* Ni_ad on free-standing 1L 2H-WSe2 at ε_biax = −2%: HSE06 hybrid DFT (remark: such sites, shapes and spins missed their lab check) vertical height of Ni above the outermost atomic layer of the monolayer, charge state 0 0.99 Å, net atomic charge of Ni from Bader analysis, charge state 0 0.13 e